ZnCuPdZr (F-43m, No. 216) / r²SCAN / perceptual lightness L* 68 / CIELAB red-green coordinate a* -5 / CIELAB b* -1 / C* value in CIELAB color space 5
Pd2Pt5Ag (Pbam) / r²SCAN / perceptual lightness L* 89 / CIELAB red-green coordinate a* 0.00 / CIELAB b* 4 / C* value in CIELAB color space 4
BaLaAg4 (Pmmm) / r²SCAN / perceptual lightness L* 82 / CIELAB red-green coordinate a* -2 / CIELAB b* 13 / C* value in CIELAB color space 13
Y2CdGe2 (P4/mbm) / r²SCAN / perceptual lightness L* 76 / CIELAB red-green coordinate a* -1 / CIELAB b* 0.00 / C* value in CIELAB color space 1
SnIn5Mg (P4/mmm, No. 123) / r²SCAN / perceptual lightness L* 94 / CIELAB red-green coordinate a* 0.00 / CIELAB b* 1 / C* value in CIELAB color space 1
Sn3Pd4Ba2 (Cmce, No. 64) / r²SCAN / perceptual lightness L* 73 / CIELAB red-green coordinate a* 6 / CIELAB b* 5 / C* value in CIELAB color space 8
Y4PSe3 (Cmmm, No. 65) / r²SCAN / perceptual lightness L* 57 / CIELAB red-green coordinate a* 29 / CIELAB b* 23 / C* value in CIELAB color space 37
Zr5AlSb2 (I4/mcm) / r²SCAN / perceptual lightness L* 73 / CIELAB red-green coordinate a* 0.00 / CIELAB b* 5 / C* value in CIELAB color space 5